Calculated properties

Calculations on orthorhombic BiIr2O7 [Pca21, No. 29] with r²SCAN+rVV10 (remark: the magnetic order is undecided) yield a net spin moment of 0.00 μB/atom.
Calculations on the aluminum selenide Al$_2$Se$_3$ [Cc] with r2SCAN yield a net spin moment of 0.00 μB/atom.
With r2SCAN, we obtain for the scandium niobium oxide Sc$_2$NbO$_5$ [P1] a net spin moment of 0.00 μB/atom.
With r2SCAN, we obtain for the hafnium silver boride Hf$_2$Ag$_3$B$_3$ [P$\bar{3}$m1] a net spin moment of 0.00 μB/atom.
With r²SCAN+U, we obtain for the rubidium vanadium oxide RbVO$_2$ [Ima2] a net spin moment of 0.00 μB/atom.
With r2SCAN, we obtain for intermetallic V$_3$Mn$_3$Ga$_2$ [Pn$\bar{3}$m] a net spin moment of 0.92 μB/atom.
Calculations on the barium zinc tungsten telluride BaZnW$_2$Te$_6$ [P2] with r2SCAN yield a net spin moment of 0.00 μB/atom.
With r²SCAN+rVV10, we obtain for Sc(AsF$_6$)F$_2$ [P4$_2$/m] a net spin moment of 0.00 μB/atom.